First-principles data

diamond (carbon), defect pair of a C vacancy and H in an interstitial position, charge -2, spin 1/2, about Cs symmetry, nucleus: C with 4 C at 1.48 to 1.55 Å, 1.48 Å from the atom with the most spin, mean of 2 alike, the lower in isotropic coupling's size of 2 such | HSE06 | ¹³C isotropic hyperfine parameter a_iso: -14.5 MHz | ¹³C anisotropic hyperfine parameter b (A∥ = a + 2b): 0.87 MHz | integrated spin magnetization in the atom's Voronoi volume: -0.005 electrons | site-projected net spin of s character (PAW sphere): -0.002 electrons | l = 1 component of the spin population in the atom's PAW sphere: -0.009 electrons
4H-SiC (space group P63mc), Cl on C's site next to a vacancy of Si, 4H polytype, charge 0, spin 1/2, on the hexagonal site of C and the quasi-cubic site of Si, about C1 symmetry, nucleus: C with 3 Si at 1.79 to 1.80 Å, 3.37 Å from the atom with the most spin | r2SCAN on HSE06 geometries (remark: in a test radical the isotropic part was over 25% off the all-electron value) | ¹³C isotropic hyperfine parameter a_iso: 36.0 MHz | ¹³C anisotropic hyperfine parameter b (A∥ = a + 2b): 14.4 MHz
low quartz (silica), defect pair of a C-on-Si substitution and a F-on-O substitution, charge 0, spin 1/2, about C1 symmetry, nucleus: C with 3 O at 1.34 to 1.37 Å, part of the defect and with the most spin | PBEsol on HSE06 geometries | ¹³C isotropic hyperfine parameter a_iso: 412 MHz | ¹³C anisotropic hyperfine parameter b (A∥ = a + 2b): 64.3 MHz | integrated spin magnetization in the atom's Voronoi volume: 0.626 electrons